Simulation summary

At the LDA level, CuFe2Ni3 [P4/mmm] shows a density of states within about 0.2 eV of the Fermi level of 0.732 states/eV per atom, a spin polarisation near the Fermi level of -54.21 % and a largest spin moment on one atom of 2.743 μB. At the GGA-PBEsol level, a (101)-oriented surface of AuPt5V4 [P4/mmm] (t_film = 10.7 Å) shows a density of states within about 0.2 eV of the Fermi level of 0.964 states/eV per atom, a spin polarisation near the Fermi level of 5.25 % and a largest spin moment on one atom of 0.933 μB. At the r²SCAN level, a (010)-oriented surface of YbF3 (ytterbium fluoride) [Pnma] (t_film = 10.1 Å) shows a work function of 8.55 eV. At the HSE level, a neutral O vacancy in Ba3Nb4O12 [Im-3m] (38-atom cell) (remark: doubtful) shows a density of states within about 0.4 eV of the Fermi level of 0.213 states/eV per atom. At the rev-vdW-DF2 level, C2NbTa [R-3m] shows a density of states within about 0.4 eV of the Fermi level of 0.349 states/eV per atom. According to HSE, a (100) film of Pt5Ti (~10 Å thick, outermost Pt replaced by Cu) has a density of states within about 0.2 eV of the Fermi level of 0.428 states/eV per atom. According to HSEsol, the (010) surface of CsLiCdO2 [P-1] (11.2 Å film) (remark: doubtful: it includes the strain energy of another functional's geometry) has a surface energy of 0.56 J/m². According to vdW-DF-cx, Nb substituting for Hf (site 1 of 2) in Hf4TaSe10 [P-1] (1 in 8) (remark: doubtful: it includes the strain energy of another functional's geometry) has a substitution energy of 1.80 eV. According to WC, a (110)-oriented surface of cubic potassium hexafluorogermanate (t_film = 5.8 Å) has an ionization potential of 8.28 eV. At the r²SCAN level, Co2PtSi2 [P4/mbm] shows a lattice constant a of 6.612 Å, a lattice constant c of 2.660 Å, a density of 10.54 g/cm³, a mean distance to the nearest neighbour of 2.376 Å and a shortest distance between two atoms of 2.341 Å. At the r2SCAN+SOC level, Ca2MgPd4Sb3 [P-4m2] shows a density of states within about 0.4 eV of the Fermi level of 0.433 states/eV per atom. According to r²SCAN, La3Ag3Ga6Al2In [F222] has a mean distance from In to its 4 nearest neighbours of 2.731 Å. According to HISS, a (010)-oriented surface of Cd4MgSe2Te3 [Cm] (t_film = 4.5 Å) has a calculated band gap of 3.22 eV. According to LDA+SOC, a (001) film of Co2Sc3Zr2 (ca. 15 Å thick, in the ordered crystal's own setting) has a calculated band gap of 0.00 eV. According to r2SCAN-L, a (010)-oriented surface of Ga2SSeTe [Cc] (t_film = 10.3 Å) has an ionization potential of 5.30 eV. At the HSE level, Cu2CrS4 [I-42m] (remark: doubtful: it includes the strain energy of another functional's geometry) shows a formation energy of -0.25 eV per atom. According to GGA-PBEsol, a Mo_{Al} center in rhombohedral lanthanum aluminate (1 of 8 replaced) has a substitution energy of 5.12 eV. According to HSE, a (100)-oriented surface of Al2GaN3 [I-4m2] (t_film = 6.3 Å) has an electron affinity of 3.03 eV. At the GGA-PBEsol level, a neutral O_{i} center in N6Sr [Fddd] (nitrogen-rich, 56 atoms/cell) shows a formation energy of 0.66 eV. At the GGA-PBEsol level, Rb5Cl4I [C2/m] shows a calculated smallest direct gap of 3.890 eV. According to r²SCAN, a (100)-oriented surface of AgAl2SiSr [Imm2] (t_film = 8.4 Å) has a surface energy of 1.03 J/m². At the rVV10 level, As4O3S [P1] (remark: doubtful: the gap is so narrow that the bands may be inverted) shows a mean electron effective mass of 0.67 electron masses. At the PET-OMat-S (machine-learned potential) level, Mo4Nb2W3 [P-3m1] shows a lowest optical phonon at the zone centre (negative if imaginary) of 113.5 cm⁻¹. At the PET-OMat-S (machine-learned potential) level, a neutral V_{Mn} center in AlFe2Mn [F-43m] (supercell size: 32 atoms, reference: pure elements) shows a formation energy of 0.92 eV. According to r²SCAN, AgHg2AlS4 [I-42m] has a volume of 23.5 Å³ per atom. According to r2SCAN+D3(BJ), a Ga_{Sn} center (site 2 of 3) in S6Se2Sn3V [P2/m] (1 of 6 replaced) has a lattice constant a of 6.342 Å, a lattice constant b of 3.554 Å, a lattice constant c of 11.85 Å, a mean distance from the doped site to its 6 nearest neighbours of 2.550 Å and a change in volume per atom of -2.386 %. At the vdW-DF level, HfI4Se4Zr [P1] (remark: doubtful: it includes the strain energy of another functional's geometry) shows an energy of mixing from ZrSe2I2 and HfSe2I2 in the P-1 structure of 0.242 meV/atom. According to r2SCAN+rVV10, a (10-10)-oriented surface of Ba6NiPt [P-31c] (t_film = 13.2 Å) has a density of states within about 0.2 eV of the Fermi level of 0.828 states/eV per atom. At the WC level, Zr4GaB [P4/mcc] shows a calculated band gap of 0.00 eV. According to HISS, a Ti_{Hf} center in Ge2HfTaV2 [P4mm] (1 of 4 replaced) has a density of states within about 0.4 eV of the Fermi level of 0.271 states/eV per atom. At the r2SCAN-L level, a (001) film of Au2Ag3Zn6 (about 10 Å thick (on the ordered crystal's own axes), with Hg for the outermost Au) shows a work function of 4.32 eV. According to GGA-PBEsol, Er substituting for Lu (site 2 of 2) in Lu2ZnO4 [C2/m] (1 in 8) has a lattice constant a of 13.13 Å, a lattice constant b of 3.446 Å, a lattice constant c of 9.609 Å, a mean distance from the doped site to its 7 nearest neighbours of 2.310 Å and a change in volume per atom of 0.514 %.